Ni3Ta (P6_3/mmc, #194), (10-10) slab, 8.8 Å film by r²SCAN (remark: doubtful: the cell's symmetry or starting geometry may have kept it from a lower structure) -> surface energy per unit area 2.56 J/m2
ZrRhCuIn (F-43m), (110) surface, 9.1 Å film by HSE (remark: doubtful: it includes the strain energy of another functional's geometry) -> surface energy per unit area 1.55 J/m2
Ba2As (Fm-3m), (110) surface, 8.2 Å film by r²SCAN -> surface energy per unit area 0.51 J/m2
Zn2AgHf2 (P4/mbm, #127), (100) slab, 10.0 Å film by r²SCAN+rVV10 -> surface energy per unit area 2.30 J/m2
NbCaO3 (Pnma, #62), (001) slab, 10.9 Å film by r²SCAN -> surface energy per unit area 1.37 J/m2
ordered Ga0.5Al0.5As0.5Sb0.5 (Cm, #8), (010) slab, 13.3 Å film by PET-MAD-S 1.6 (machine-learned potential) -> surface energy per unit area 0.31 J/m2
RuGeSi (P4/nmm, #129), (001) slab, 10.7 Å film by PET-OMAD-S (machine-learned potential) -> surface energy per unit area 1.14 J/m2
GaCuPdIr (F-43m, #216), (110) slab, 4.2 Å film by BEEF-vdW (remark: doubtful: it includes the strain energy of another functional's geometry) -> surface energy per unit area 1.48 J/m2
Ga5Co2Hf (I4/mmm, #139), (100) slab, 5.9 Å film by GGA-PBEsol -> surface energy per unit area 1.78 J/m2
Fe4YSi2 (P4_2/mnm, #136), (100) slab, 3.5 Å film by MS-B86bl (remark: doubtful: it includes the strain energy of another functional's geometry) -> surface energy per unit area 2.09 J/m2
Cu2NiPd (R-3m, #166), (11-20) slab, 7.8 Å film by AM05 (remark: doubtful: it includes the strain energy of another functional's geometry) -> surface energy per unit area 2.27 J/m2
Zn2Cu2PdTi2 (R-3m, #166), (10-11) slab, 10.8 Å film by GGA-PBEsol -> surface energy per unit area 2.28 J/m2
CoTa (P6_3/mmc, #194), (10-10) slab, 12.9 Å film by EAM (force field) -> surface energy per unit area 2.04 J/m2
SnMgSr2 (Fm-3m, #225), (110) slab, 11.3 Å film by DFT-LDA (remark: doubtful: it includes the strain energy of another functional's geometry) -> surface energy per unit area 0.62 J/m2
CaO2 (Immm), (001) surface, 13.7 Å film by HSE -> surface energy per unit area 0.73 J/m2
ordered Ti2In0.5Ga0.5 (C2/m, #12), (110) slab, 11.4 Å film by r²SCAN -> surface energy per unit area 1.94 J/m2
Cu8Se (I4/mmm), (100) surface, 3.9 Å film by r²SCAN -> surface energy per unit area 1.66 J/m2
ordered In0.5Al0.5P0.5Sb0.5 (P3m1, #156), (11-20) slab, 8.5 Å film by mBEEF (remark: doubtful: it includes the strain energy of another functional's geometry) -> surface energy per unit area 0.41 J/m2
MgZnSe2 (Pna21), (100) surface, 10.6 Å film by GAM (remark: doubtful: it includes the strain energy of another functional's geometry) -> surface energy per unit area 0.33 J/m2
Pd2P (Fm-3m, #225), (111) slab, 16.3 Å film by r²SCAN -> surface energy per unit area 0.80 J/m2
Mo3Al2C (P4132), (001) surface, 6.8 Å film by r²SCAN -> surface energy per unit area 2.51 J/m2
Ti5WRu4 (P4/mmm), (110) surface, 8.6 Å film by optB88-vdW (remark: doubtful: it includes the strain energy of another functional's geometry) -> surface energy per unit area 2.82 J/m2
Zr3Hf2ScN6 (C2/m, #12), (010) slab, 14.4 Å film by vdW-DF-cx (remark: doubtful: it includes the strain energy of another functional's geometry) -> surface energy per unit area 3.40 J/m2
MoV2Nb8 (C2/m, #12), (100) slab, 7.5 Å film by HSEsol (remark: doubtful: it includes the strain energy of another functional's geometry) -> surface energy per unit area 2.85 J/m2